Calculated properties

formula; space group; system; functional; remark; result
MgCdZn2O4; R3m; Bi substituting for Cd, 1 in 4; DFT-r2SCAN; -; "lattice constant a 3.288 Å; lattice constant c 33.55 Å; mean distance from the doped site to its 4 nearest neighbours 2.243 Å; change in volume per atom 1.667 %"
FeNi2; -; (001) film, about 9 Å thick, with Mn for the outermost Fe; DFT-HSE06; -; computed band gap 0.00 eV
triclinic potassium biselenite; No. 2; (110) slab, film thickness 10.0 Å; DFT-HSE06; -; surface energy 0.18 J/m²
monoclinic CaAg2; No. 15; -; DFT-r2SCAN; -; density of states within about 0.4 eV of the Fermi level 0.377 states/eV per atom
rhombohedral La2CoCuO6; No. 148; neutral La on the Co site (LaCo), 40-atom supercell, elemental reference states; DFT-r2SCAN; doubtful: the cells may be in different spin or electronic states, so their differences needn't come from the stated change; defect formation energy -1.92 eV
orthorhombic NbMoN2; No. 51; neutral N self-interstitial (N_i), 32-atom supercell, elemental reference states; OFR2; doubtful: it includes the strain energy of another functional's geometry; defect formation energy 2.35 eV
orthorhombic InGaAl3Sb5; No. 44; (010) slab, film thickness 4.4 Å; DFT-HSE06; -; "mean distance to the nearest neighbour 2.633 Å; distance between the film's outermost nuclei 3.332 Å; shortest distance between two atoms 2.603 Å"
MgGeP2; I-42d; Hf substituting for Mg, 1 in 8; DFT (LDA); doubtful; "net spin moment of the cell 0.000 μB; largest spin moment on one atom 0.000 μB"